Computed values

According to r2SCAN+rVV10, monoclinic Be₂Ge₂As₃P (space group #5) has a G of 62 GPa and a Young modulus of 148 GPa.

At the r2SCAN+rVV10 level, orthorhombic intermetallic La₃Ni(010) surface (space group #62) (non-spin-polarized) shows a surface energy of 0.97 J/m².